At the PBEsol+DMFT level, Fe3Pt2Ni (space group P4/mmm) shows a maximum PM-phase persistent d-shell moment of 2.463 μB and a largest equal-time local magnetic moment of any d shell of 2.737 μB.
At the PBEsol+DMFT level, HfZrVS6 (space group R3) shows a maximum PM-phase persistent d-shell moment of 1.072 μB and a largest equal-time local magnetic moment of any d shell of 1.905 μB.
At the PBEsol+DMFT level, the (11-20) surface of FePt<sub>3</sub>Ni<sub>3</sub> (space group R3m) (d<sub>slab</sub> = 5.3 Å) shows a maximum PM-phase persistent d-shell moment of 2.891 μB and a largest equal-time local magnetic moment of any d shell of 3.014 μB.
According to PBEsol+DMFT, a calcium dopant on a scandium site in K2ScRuO6 (space group Fm-3m, no. 225) (site fraction 1/4) has a maximum PM-phase persistent d-shell moment of 0.354 μB and a largest equal-time local magnetic moment of any d shell of 1.730 μB.
At the PBEsol+DMFT level, CrPt<sub>7</sub> (space group Fm-3m) shows a maximum PM-phase persistent d-shell moment of 3.935 μB and a largest equal-time local magnetic moment of any d shell of 4.087 μB.
According to PBEsol+DMFT, Ba<sub>3</sub>FeTaNbO<sub>9</sub> (space group P3m1) has a maximum PM-phase persistent d-shell moment of 3.817 μB and a largest equal-time local magnetic moment of any d shell of 3.847 μB.
At the PBEsol+DMFT level, a neutral Co monovacancy in RhCoP (space group P4/nmm) (24-site supercell) shows a maximum PM-phase persistent d-shell moment of 0.276 μB and a largest equal-time local magnetic moment of any d shell of 1.393 μB.
At the PBEsol+DMFT level, orthorhombic copper germanate shows a maximum PM-phase persistent d-shell moment of 0.864 μB and a largest equal-time local magnetic moment of any d shell of 0.941 μB.
According to PBEsol+DMFT, a neutral Te-on-Mo antisite (site 2 of 2) in WMo<sub>2</sub>VTe<sub>8</sub> (space group P1) (24-site supercell) has a maximum PM-phase persistent d-shell moment of 1.493 μB and a largest equal-time local magnetic moment of any d shell of 2.288 μB.
According to PBEsol+DMFT, Ba<sub>4</sub>TiCoO<sub>8</sub> (space group Cmmm) has a maximum PM-phase persistent d-shell moment of 1.056 μB and a largest equal-time local magnetic moment of any d shell of 1.583 μB.
At the PBEsol+DMFT level, the (010) surface of Ag<sub>2</sub>NiGaF<sub>8</sub> (space group Cmmm) (d<sub>slab</sub> = 11.1 Å) shows a maximum PM-phase persistent d-shell moment of 1.902 μB and a largest equal-time local magnetic moment of any d shell of 1.928 μB.
At the PBEsol+DMFT level, a neutral Zn monovacancy in MnCoPtZn (space group F-43m) (32-site supercell) shows a maximum PM-phase persistent d-shell moment of 3.805 μB and a largest equal-time local magnetic moment of any d shell of 3.918 μB.
At the PBEsol+DMFT level, MoBiO<sub>4</sub> (space group Pnc2) shows a maximum PM-phase persistent d-shell moment of 0.796 μB and a largest equal-time local magnetic moment of any d shell of 1.650 μB.
At the PBEsol+DMFT level, W3MoO8 (space group Cm) shows a maximum PM-phase persistent d-shell moment of 0.053 μB and a largest equal-time local magnetic moment of any d shell of 1.587 μB.
According to PBEsol+DMFT, Nb substituting for Se (site 1 of 2) in gamma-InSe (space group R3m) (1 in 14) has a maximum PM-phase persistent d-shell moment of 1.291 μB and a largest equal-time local magnetic moment of any d shell of 2.007 μB.
At the PBEsol+DMFT level, Li incorporated on the Mn sublattice in MnAl (manganese aluminum) (space group Pm-3m) (on 1 of 16 sublattice sites) shows a maximum PM-phase persistent d-shell moment of 2.516 μB and a largest equal-time local magnetic moment of any d shell of 2.901 μB.
At the PBEsol+DMFT level, ordered Hf<sub>5.5</sub>Zr<sub>0.5</sub>FeNi (space group Amm2) shows a maximum PM-phase persistent d-shell moment of 0.382 μB, a largest equal-time local magnetic moment of any d shell of 1.714 μB and a quasiparticle mass enhancement 1/Z of 1.156.
At the PBEsol+DMFT level, Ru2IrCo (space group P-6m2) shows a maximum PM-phase persistent d-shell moment of 0.492 μB and a largest equal-time local magnetic moment of any d shell of 1.584 μB.
According to PBEsol+DMFT, a (001) film of Mn4Al3 (about 10 Å thick ({100} on the underlying cubic axes), with In for the outermost Al) has a maximum PM-phase persistent d-shell moment of 0.987 μB, a largest equal-time local magnetic moment of any d shell of 2.260 μB and a quasiparticle mass enhancement 1/Z of 1.897.
At the PBEsol+DMFT level, O incorporated on the F sublattice in TlMnAlF<sub>6</sub> (space group P312) (on 1 of 18 sublattice sites) shows a maximum PM-phase persistent d-shell moment of 4.918 μB and a largest equal-time local magnetic moment of any d shell of 4.926 μB.
According to PBEsol+DMFT, a neutral C vacancy in TiTaCN (space group R3m) (28-atom cell) has a maximum PM-phase persistent d-shell moment of 0.077 μB and a largest equal-time local magnetic moment of any d shell of 1.513 μB.
At the PBEsol+DMFT level, Fe<sub>5</sub>GaGe<sub>2</sub> (space group I4/mmm) shows a maximum PM-phase persistent d-shell moment of 2.293 μB and a largest equal-time local magnetic moment of any d shell of 2.570 μB.
At the PBEsol+DMFT level, Ni incorporated on the Cu sublattice in Cu<sub>3</sub>Sn (space group P6<sub>3</sub>/mmc) (on 1 of 18 sublattice sites) shows a maximum PM-phase persistent d-shell moment of 0.067 μB and a largest equal-time local magnetic moment of any d shell of 0.941 μB.
According to PBEsol+DMFT, a neutral K monovacancy in K<sub>2</sub>MnI<sub>5</sub> (space group I4mm) (32-site supercell) has a maximum PM-phase persistent d-shell moment of 4.284 μB and a largest equal-time local magnetic moment of any d shell of 4.374 μB.